DFT results

With DD-PBE0 on HSE06 geometries, we obtain for Ta_Si in 4H-carborundum (P6_3mc) (4H polytype, charge -1, spin 1, on the quasi-cubic site of Si, about C3v symmetry, nucleus: Ta with 5 C at 2.07 to 2.77 Å, part of the defect and with the most spin) a local spin population from Voronoi analysis of 0.991 electrons.